Relaxed structures from a DFT study of Be on Si's site at the Lomer edge dislocation in Si (Fd-3m)

They can include metastable forms and reference structures, such as a clean host or a free molecule. Learned potentials proposed many of the starting structures, and made any amorphous part.

The defect in the dipole's cell (BeSi559, charge -2), relaxed in r2SCAN:
560
Lattice="19.118 -19.3038 -1.9265 19.1181 19.3038 1.9234 0 0 15.3992" pbc="T T T"
Si 19.194 -17.25 -0.002
Si 21.211 -15.867 -0.002
Si 17.386 -15.84 0
Si 15.892 -11.681 -0.001
Si 19.629 -11.738 -0.003
Si 23.469 -11.732 -0.001
Si 12.125 -11.556 0
Si 25.445 -10.364 -0.006
Si 10.194 -10.291 0
Si 14.048 -10.293 -0.001
Si 17.781 -10.32 -0.002
Si 21.551 -10.343 -0.004
Si 8.273 -6.471 0
Si 12.115 -6.471 0
Si 15.827 -6.309 -0.001
Si 19.533 -6.192 -0.003
Si 23.404 -6.162 -0.007
Si 27.363 -6.03 -0.022
Si 31.258 -6.029 -0.021
Si 10.194 -5.238 0
Si 6.49 -5.022 0
Si 13.898 -5.022 -0.001
Si 17.579 -4.815 -0.002
Si 21.399 -4.805 -0.004
Si 25.298 -4.735 -0.013
Si 33.324 -4.736 -0.011
Si 29.309 -4.537 -0.039
Si 9.002 -1.243 0
Si 11.385 -1.243 0
Si 5.408 -0.763 0
Si 14.977 -0.763 -0.002
Si 1.536 -0.708 -0.001
Si 18.851 -0.708 -0.002
Si 22.727 -0.668 -0.006
Si 35.896 -0.668 -0.006
Si 26.659 -0.552 -0.016
Si 31.965 -0.552 -0.016
Si 18.842 -18.593 1.924
Si 17.579 -14.483 1.923
Si 21.392 -14.497 1.924
Si 19.53 -13.105 1.923
Si 23.392 -13.135 1.923
Si 15.822 -12.993 1.924
Si 10.194 -9.011 1.925
Si 14.05 -9.008 1.924
Si 17.784 -8.983 1.923
Si 21.555 -8.952 1.922
Si 25.454 -8.929 1.921
Si 29.311 -8.918 1.919
Si 8.262 -7.746 1.925
Si 12.126 -7.746 1.925
Si 15.894 -7.622 1.924
Si 19.628 -7.56 1.922
Si 23.472 -7.564 1.92
Si 27.376 -7.469 1.912
Si 10.194 -3.992 1.925
Si 6.582 -3.72 1.925
Si 13.806 -3.72 1.924
Si 17.39 -3.458 1.923
Si 21.219 -3.434 1.921
Si 25.169 -3.343 1.917
Si 33.454 -3.344 1.919
Si 29.312 -3.125 1.913
Si 8.505 -2.477 1.924
Si 11.882 -2.478 1.925
Si 4.984 -2.098 1.925
Si 15.402 -2.097 1.923
Si 19.2 -2.052 1.923
Si 23.062 -2.02 1.921
Si 35.56 -2.02 1.921
Si 27.063 -1.892 1.918
Si 31.56 -1.892 1.918
Si 7.937 1.898 1.924
Si 12.449 1.898 1.924
Si 3.936 2.023 1.925
Si 16.451 2.023 1.923
Si 20.311 2.055 1.923
Si 24.103 2.1 1.924
Si 34.52 2.101 1.923
Si 27.625 2.477 1.92
Si 30.997 2.476 1.922
Si 10.193 3.115 1.924
Si 6.042 3.346 1.924
Si 14.344 3.345 1.924
Si 18.293 3.438 1.924
Si 22.119 3.464 1.925
Si 25.702 3.722 1.923
Si 32.919 3.721 1.924
Si 29.311 3.994 1.924
Si 8.258 7.492 1.923
Si 12.128 7.491 1.924
Si 16.034 7.571 1.926
Si 19.877 7.566 1.923
Si 23.613 7.624 1.923
Si 27.38 7.748 1.924
Si 10.193 8.942 1.914
Si 14.059 8.94 1.921
Si 17.954 8.959 1.923
Si 21.724 8.986 1.923
Si 25.457 9.011 1.924
Si 23.679 12.996 1.923
Si 16.1 13.141 1.921
Si 19.971 13.111 1.923
Si 18.105 14.499 1.922
Si 21.925 14.488 1.924
Si 19.193 -17.251 3.85
Si 21.21 -15.868 3.848
Si 17.386 -15.84 3.847
Si 15.892 -11.68 3.85
Si 19.629 -11.738 3.848
Si 23.471 -11.731 3.848
Si 25.449 -10.361 3.848
Si 14.049 -10.293 3.849
Si 17.781 -10.319 3.849
Si 21.551 -10.343 3.848
Si 12.115 -6.471 3.85
Si 15.827 -6.309 3.849
Si 19.533 -6.193 3.848
Si 23.401 -6.164 3.848
Si 27.355 -6.034 3.848
Si 31.268 -6.035 3.849
Si 10.194 -5.238 3.85
Si 13.898 -5.022 3.849
Si 17.579 -4.815 3.848
Si 21.398 -4.805 3.848
Si 25.293 -4.734 3.848
Si 33.329 -4.736 3.85
Si 29.311 -4.561 3.849
Si 9.002 -1.243 3.849
Si 11.385 -1.243 3.85
Si 5.408 -0.764 3.85
Si 14.978 -0.763 3.848
Si 1.535 -0.708 3.85
Si 18.851 -0.708 3.848
Si 22.726 -0.668 3.848
Si 35.896 -0.668 3.848
Si 31.956 -0.55 3.849
Si 26.666 -0.55 3.849
Si 7.544 0.546 3.849
Si 12.842 0.547 3.849
Si 3.6 0.669 3.85
Si 16.786 0.669 3.848
Si 20.662 0.711 3.848
Si 24.533 0.767 3.849
Si 34.089 0.768 3.847
Si 28.118 1.246 3.848
Si 30.502 1.244 3.849
Si 10.193 4.577 3.849
Si 6.17 4.744 3.849
Si 14.217 4.743 3.849
Si 18.112 4.808 3.85
Si 21.926 4.82 3.849
Si 25.609 5.023 3.848
Si 33.013 5.023 3.848
Si 29.311 5.24 3.849
Si 8.231 6.043 3.848
Si 12.155 6.042 3.848
Si 16.111 6.169 3.85
Si 19.975 6.199 3.849
Si 23.681 6.311 3.848
Si 27.391 6.474 3.849
Si 31.231 6.474 3.849
Si 21.721 10.323 3.848
Si 25.456 10.296 3.849
Si 14.05 10.375 3.847
Si 17.95 10.35 3.849
Si 16.032 11.739 3.847
Si 19.876 11.743 3.848
Si 23.612 11.683 3.848
Si 12.128 11.835 3.838
Si 22.114 15.845 3.849
Si 18.285 15.869 3.848
Si 20.304 17.251 3.848
Si 12.125 -11.556 3.85
Si 10.193 -10.291 3.85
Si 8.273 -6.471 3.85
Si 6.49 -5.022 3.85
Si 18.841 -18.595 5.775
Si 17.576 -14.486 5.774
Si 21.392 -14.496 5.772
Si 19.528 -13.107 5.773
Si 23.392 -13.135 5.772
Si 15.822 -12.994 5.774
Si 10.194 -9.011 5.775
Si 14.05 -9.008 5.774
Si 17.784 -8.983 5.774
Si 21.554 -8.952 5.773
Si 25.454 -8.928 5.776
Si 29.312 -8.918 5.777
Si 8.262 -7.746 5.775
Si 12.126 -7.746 5.775
Si 15.894 -7.622 5.774
Si 19.628 -7.561 5.774
Si 23.472 -7.564 5.776
Si 27.376 -7.468 5.785
Si 10.194 -3.992 5.775
Si 6.582 -3.72 5.775
Si 13.806 -3.72 5.774
Si 17.39 -3.458 5.773
Si 21.219 -3.434 5.774
Si 25.169 -3.342 5.779
Si 33.453 -3.343 5.78
Si 29.311 -3.126 5.786
Si 8.505 -2.477 5.774
Si 11.883 -2.478 5.774
Si 4.984 -2.098 5.775
Si 15.402 -2.097 5.773
Si 19.2 -2.052 5.774
Si 23.061 -2.019 5.775
Si 35.56 -2.02 5.775
Si 27.062 -1.89 5.781
Si 31.559 -1.892 5.78
Si 7.937 1.897 5.774
Si 12.449 1.897 5.774
Si 3.935 2.023 5.775
Si 16.451 2.023 5.773
Si 20.311 2.054 5.774
Si 24.103 2.1 5.774
Si 34.52 2.101 5.772
Si 27.624 2.477 5.777
Si 30.996 2.476 5.777
Si 10.193 3.115 5.774
Si 6.042 3.345 5.774
Si 14.345 3.345 5.774
Si 18.294 3.437 5.774
Si 22.119 3.464 5.773
Si 25.702 3.722 5.774
Si 32.919 3.72 5.773
Si 29.311 3.994 5.774
Si 8.259 7.49 5.774
Si 12.128 7.49 5.774
Si 16.034 7.573 5.774
Si 19.877 7.566 5.774
Si 23.612 7.625 5.774
Si 27.38 7.748 5.774
Si 10.194 8.939 5.774
Si 14.056 8.942 5.775
Si 17.953 8.959 5.775
Si 21.723 8.986 5.773
Si 25.456 9.012 5.774
Si 23.679 12.996 5.774
Si 16.104 13.139 5.775
Si 19.971 13.111 5.774
Si 18.106 14.499 5.774
Si 21.925 14.489 5.774
Si 19.193 -17.25 7.699
Si 21.21 -15.867 7.698
Si 17.382 -15.844 7.699
Si 15.892 -11.681 7.699
Si 19.628 -11.739 7.698
Si 23.469 -11.732 7.696
Si 12.125 -11.556 7.7
Si 25.445 -10.365 7.701
Si 10.193 -10.292 7.7
Si 14.048 -10.293 7.699
Si 17.781 -10.32 7.699
Si 21.55 -10.344 7.699
Si 8.273 -6.471 7.7
Si 12.115 -6.471 7.699
Si 15.827 -6.309 7.699
Si 19.533 -6.192 7.699
Si 23.404 -6.162 7.702
Si 27.364 -6.03 7.718
Si 31.259 -6.03 7.719
Si 10.194 -5.238 7.7
Si 6.49 -5.022 7.7
Si 13.898 -5.022 7.699
Si 17.579 -4.815 7.699
Si 21.399 -4.805 7.7
Si 25.298 -4.736 7.708
Si 33.324 -4.736 7.71
Si 29.311 -4.537 7.737
Si 9.003 -1.243 7.699
Si 11.385 -1.244 7.699
Si 5.408 -0.764 7.7
Si 14.977 -0.763 7.698
Si 1.536 -0.708 7.701
Si 18.851 -0.708 7.699
Si 22.727 -0.668 7.703
Si 35.895 -0.668 7.703
Si 26.658 -0.551 7.715
Si 31.964 -0.551 7.713
Si 7.544 0.546 7.699
Si 12.842 0.547 7.699
Si 3.6 0.669 7.7
Si 16.786 0.669 7.698
Si 20.662 0.71 7.699
Si 24.533 0.768 7.696
Si 34.089 0.769 7.694
Si 28.118 1.238 7.7
Si 30.502 1.238 7.701
Si 10.193 4.577 7.699
Si 6.169 4.744 7.699
Si 14.217 4.743 7.699
Si 18.112 4.808 7.698
Si 21.928 4.817 7.699
Si 25.608 5.023 7.699
Si 33.013 5.022 7.699
Si 29.311 5.238 7.7
Si 8.231 6.042 7.7
Si 12.156 6.042 7.701
Si 16.111 6.169 7.699
Si 19.977 6.197 7.699
Si 23.681 6.311 7.698
Si 27.391 6.473 7.699
Si 31.231 6.473 7.698
Si 21.721 10.323 7.698
Si 25.456 10.296 7.699
Si 14.051 10.374 7.702
Si 17.951 10.35 7.7
Si 16.033 11.739 7.703
Si 19.876 11.743 7.7
Si 23.612 11.683 7.699
Si 12.129 11.834 7.712
Si 22.114 15.846 7.699
Si 18.285 15.87 7.701
Si 20.303 17.251 7.699
Si 18.84 -18.595 9.623
Si 17.576 -14.487 9.623
Si 21.393 -14.496 9.623
Si 19.528 -13.107 9.623
Si 23.393 -13.134 9.623
Si 15.821 -12.995 9.624
Si 10.194 -9.011 9.625
Si 14.049 -9.009 9.624
Si 17.783 -8.983 9.623
Si 21.555 -8.95 9.623
Si 25.461 -8.925 9.62
Si 29.31 -8.901 9.627
Si 8.262 -7.746 9.625
Si 12.125 -7.746 9.624
Si 15.893 -7.622 9.624
Si 19.627 -7.561 9.624
Si 23.474 -7.565 9.628
Si 10.194 -3.992 9.624
Si 6.583 -3.72 9.625
Si 13.806 -3.72 9.624
Si 17.39 -3.457 9.623
Si 21.221 -3.432 9.625
Si 25.182 -3.341 9.638
Si 33.441 -3.343 9.641
Si 8.505 -2.477 9.624
Si 11.882 -2.478 9.624
Si 4.984 -2.098 9.625
Si 15.402 -2.097 9.623
Si 19.201 -2.053 9.623
Si 23.07 -2.026 9.625
Si 35.551 -2.026 9.625
Si 27.097 -1.911 9.619
Si 31.525 -1.911 9.618
Si 7.938 1.898 9.624
Si 12.448 1.898 9.624
Si 3.935 2.023 9.624
Si 16.451 2.023 9.623
Si 20.311 2.054 9.624
Si 24.106 2.095 9.626
Si 34.516 2.095 9.624
Si 27.626 2.475 9.626
Si 30.996 2.473 9.627
Si 10.193 3.115 9.624
Si 6.042 3.345 9.624
Si 14.344 3.345 9.624
Si 18.294 3.438 9.624
Si 22.121 3.46 9.624
Si 25.703 3.719 9.623
Si 32.918 3.719 9.623
Si 29.311 3.992 9.624
Si 8.258 7.492 9.625
Si 12.128 7.492 9.625
Si 16.034 7.571 9.623
Si 19.878 7.565 9.624
Si 23.613 7.624 9.623
Si 27.38 7.748 9.624
Si 10.193 8.941 9.635
Si 14.059 8.94 9.629
Si 17.954 8.958 9.625
Si 21.724 8.986 9.623
Si 25.456 9.011 9.624
Si 23.679 12.996 9.624
Si 16.101 13.142 9.629
Si 19.971 13.112 9.625
Si 18.106 14.499 9.627
Si 21.925 14.488 9.624
Si 27.368 -7.457 9.665
Si 29.312 -3.178 9.733
Si 19.194 -17.25 11.547
Si 21.211 -15.867 11.547
Si 17.382 -15.844 11.547
Si 15.892 -11.681 11.549
Si 19.628 -11.739 11.547
Si 23.472 -11.73 11.547
Si 12.125 -11.556 11.549
Si 25.447 -10.36 11.548
Si 10.193 -10.291 11.55
Si 14.048 -10.293 11.549
Si 17.781 -10.32 11.548
Si 21.551 -10.344 11.547
Si 8.274 -6.471 11.55
Si 12.114 -6.471 11.549
Si 15.824 -6.309 11.548
Si 19.529 -6.191 11.548
Si 23.404 -6.151 11.547
Si 27.448 -5.958 11.548
Si 31.176 -5.956 11.548
Si 10.194 -5.238 11.549
Si 6.492 -5.022 11.55
Si 13.896 -5.022 11.549
Si 17.576 -4.815 11.548
Si 21.395 -4.808 11.547
Si 25.322 -4.767 11.547
Be 29.312 -4.566 11.548
Si 9.002 -1.242 11.549
Si 11.385 -1.243 11.549
Si 5.408 -0.763 11.55
Si 14.978 -0.763 11.548
Si 1.535 -0.708 11.55
Si 18.851 -0.708 11.548
Si 22.728 -0.669 11.548
Si 35.894 -0.668 11.547
Si 26.67 -0.568 11.548
Si 31.952 -0.568 11.548
Si 7.544 0.547 11.549
Si 12.842 0.547 11.549
Si 3.6 0.669 11.55
Si 16.786 0.67 11.548
Si 20.664 0.71 11.548
Si 24.543 0.759 11.548
Si 34.08 0.759 11.547
Si 28.118 1.233 11.548
Si 30.502 1.232 11.549
Si 10.193 4.578 11.549
Si 6.17 4.744 11.549
Si 14.217 4.744 11.549
Si 18.112 4.809 11.548
Si 21.928 4.817 11.549
Si 25.609 5.021 11.548
Si 33.013 5.021 11.548
Si 29.311 5.238 11.549
Si 16.111 6.17 11.549
Si 19.977 6.197 11.549
Si 23.682 6.31 11.548
Si 27.391 6.472 11.549
Si 31.231 6.472 11.548
Si 21.721 10.323 11.548
Si 25.456 10.295 11.548
Si 14.042 10.381 11.548
Si 17.949 10.352 11.549
Si 19.876 11.743 11.549
Si 23.612 11.683 11.548
Si 22.115 15.846 11.549
Si 20.303 17.251 11.549
Si 33.303 -4.768 11.55
Si 8.231 6.043 11.55
Si 12.156 6.042 11.551
Si 16.03 11.738 11.555
Si 12.134 11.849 11.593
Si 18.284 15.872 11.551
Si 27.368 -7.456 13.43
Si 29.31 -3.178 13.364
Si 18.841 -18.594 13.472
Si 17.577 -14.486 13.472
Si 21.393 -14.495 13.472
Si 19.528 -13.107 13.472
Si 23.393 -13.133 13.472
Si 15.822 -12.994 13.473
Si 10.194 -9.011 13.475
Si 14.05 -9.009 13.474
Si 17.783 -8.983 13.473
Si 21.556 -8.951 13.471
Si 25.461 -8.925 13.475
Si 29.312 -8.899 13.469
Si 8.262 -7.746 13.475
Si 12.125 -7.746 13.474
Si 15.893 -7.622 13.473
Si 19.628 -7.561 13.471
Si 23.474 -7.565 13.467
Si 10.194 -3.992 13.474
Si 6.582 -3.72 13.475
Si 13.805 -3.72 13.474
Si 17.39 -3.457 13.472
Si 21.22 -3.432 13.47
Si 25.182 -3.341 13.456
Si 33.44 -3.341 13.458
Si 8.505 -2.477 13.474
Si 11.882 -2.478 13.474
Si 4.984 -2.097 13.475
Si 15.402 -2.097 13.473
Si 19.201 -2.053 13.472
Si 23.07 -2.026 13.47
Si 35.552 -2.025 13.47
Si 27.098 -1.911 13.477
Si 31.524 -1.911 13.478
Si 7.938 1.898 13.474
Si 12.449 1.898 13.473
Si 3.936 2.023 13.474
Si 16.451 2.024 13.473
Si 20.311 2.054 13.472
Si 24.106 2.095 13.471
Si 34.516 2.095 13.47
Si 27.625 2.474 13.471
Si 30.995 2.472 13.471
Si 10.193 3.115 13.474
Si 6.041 3.346 13.474
Si 14.345 3.345 13.474
Si 18.294 3.438 13.473
Si 22.122 3.46 13.473
Si 25.703 3.719 13.473
Si 32.918 3.718 13.473
Si 29.311 3.992 13.474
Si 8.26 7.495 13.474
Si 12.127 7.494 13.474
Si 16.032 7.574 13.474
Si 19.877 7.565 13.473
Si 23.612 7.624 13.473
Si 27.38 7.748 13.473
Si 10.194 8.946 13.475
Si 14.057 8.944 13.474
Si 17.953 8.959 13.474
Si 21.723 8.986 13.473
Si 25.456 9.011 13.473
Si 23.682 12.996 13.473
Si 19.976 13.113 13.474
Si 16.102 13.151 13.474
Si 18.11 14.496 13.474
Si 21.929 14.488 13.474
Si 7.544 0.547 15.399
Si 12.842 0.547 15.398
Si 3.6 0.669 15.399
Si 16.786 0.67 15.397
Si 20.663 0.71 15.397
Si 24.534 0.768 15.401
Si 34.089 0.768 15.4
Si 28.119 1.238 15.397
Si 30.503 1.237 15.398
Si 10.193 4.578 15.398
Si 6.17 4.745 15.399
Si 14.217 4.744 15.399
Si 18.111 4.809 15.398
Si 21.928 4.817 15.397
Si 25.608 5.023 15.397
Si 33.013 5.021 15.397
Si 29.311 5.238 15.398
Si 8.23 6.043 15.397
Si 12.156 6.043 15.398
Si 16.11 6.17 15.398
Si 19.977 6.197 15.398
Si 23.681 6.311 15.398
Si 27.391 6.473 15.398
Si 31.231 6.473 15.398
Si 21.722 10.323 15.398
Si 25.456 10.296 15.398
Si 14.044 10.379 15.401
Si 17.95 10.352 15.399
Si 16.031 11.737 15.394
Si 19.877 11.743 15.397
Si 23.613 11.683 15.398
Si 12.137 11.848 15.357
Si 22.114 15.846 15.398
Si 18.283 15.872 15.396
Si 20.303 17.251 15.398
